Simulation summary

harmonic transition-state theory on optB88-vdW//rev-vdW-DF2 gives the reaction CH3CH2C* → CH3CHC* + H* on Pt(111) (remark: the same calculation in rev-vdW-DF2 missed its lab check on barriers) a lg(k_fwd/s⁻¹) at 200 °C of 2.6, a lg(k_fwd/s⁻¹) at 300 °C of 4.4, a lg(k_fwd/s⁻¹) at 400 °C of 5.7 and a base-10 logarithm of the per-site reverse rate constant in s⁻¹ at 300 °C and unit coverages of 6.3. r2SCAN meta-GGA gives alpha-LuAlB₄ (r²SCAN meta-GGA geometry, axes labelled b, a, c from longest to shortest) a ballistic conductance per unit area across the (001) plane of 0.462 ×10¹⁵ S/m², a ballistic conductance per unit area across the (100) plane of 0.262 ×10¹⁵ S/m², a ballistic conductance per unit area across the (010) plane of 0.259 ×10¹⁵ S/m², a ballistic conductance per unit area across the (110) plane of 0.261 ×10¹⁵ S/m², a ballistic conductance per unit area across the (101) plane of 0.420 ×10¹⁵ S/m² and a ballistic conductance per unit area across the (011) plane of 0.447 ×10¹⁵ S/m². HSE06 on r2SCAN geometries gives Si₃Ge in the P-4m2 structure with 12.5% B occupancy of the Ge sublattice (1.5×10²¹ cm⁻³) (ordered alloy supercell, periodic charge-neutral doping, pristine r2SCAN lattice constants, SOC not included) (remark: not checked against measurements) an impurity scattering potential for holes (rms matrix element times cell volume) at q = 0.81 Å⁻¹ and 0.34 eV from the valence band edge of 30 eV Å³. rev-vdW-DF2//r2SCAN+rVV10 gives the ligand transfer O* + BBr3 → O-BBr2* + Br*, which hands Br to a top In atom (originally bonded to 5 O) on clean bixbyite In₂O₃(111) (1.78 nm² slab cell) (remark: not checked against measurements; a higher saddle may lie on the way; the barrier may be largely the molecule's release from another site; the ligand ends on another atom; the saddle covers only a later part of the step) an E(TS) − E(adsorbed state) of 0.89 eV and a transition-state energy relative to the separated reactants of -1.57 eV. DFT (PBEsol) gives 6-atom Ag nanocluster on ML h-BN (lowest-lying isomer found, unreacted with the support) (remark: the same calculation in r2SCAN+rVV10 missed its lab check) a −E_form per atom of the adsorbed cluster, relative to isolated adatoms (positive = stable) of 1.57 eV, a formation energy per atom with respect to bulk metal of 1.39 eV, a cohesive energy per atom of the adsorbed cluster, including its bonding to the surface, vs. free atoms (positive = bound) of 1.70 eV, a splitting energy into 4-atom + 2-atom adsorbed clusters of 1.92 eV and a splitting energy into 3-atom + 3-atom adsorbed clusters of 3.00 eV. LDA on r2SCAN+rVV10 geometries predicts that the (101̄0)-oriented 180° domain wall in Al₀.₅₈₃Y₀.₄₁₇N with the wurtzite structure (IDB* zigzag wall, one random alloy configuration, 216-site supercell) (remark: not checked against measurements; the walls aren't all flat) has a domain-wall energy of 98 mJ/m² and an average activation energy per unit wall area for moving a flat domain wall by one step of 240 mJ/m². RPBE on rescaled r2SCAN geometries gives vacancy-trapped bromine in W [Im3̄m, No. 229] (vacancies in thermal equilibrium, Br₂ partial pressure of 1 bar, neglecting compound formation) (remark: not checked against measurements) a log₁₀ solubility of Br (Br/host atomic ratio) at 100 °C of -69.6, a log₁₀ solubility of Br (Br/host atomic ratio) at 400 °C of -40.2 and a log₁₀ solubility of Br (Br/host atomic ratio) at 800 °C of -26.5. r2SCAN+rVV10 gives the reaction GeCl2(g) → GeCl2* (addition to dangling bonds; the Ge atom bridges the two sites) at the two atoms of one dimer (bare Si and bare Si) on bare silicon (001) wafer surface, 2×1 reconstructed (in-plane supercell area 2.36 nm²) (remark: not checked against measurements; other bonds change too) a reaction energy relative to the separated reactants of -2.41 eV.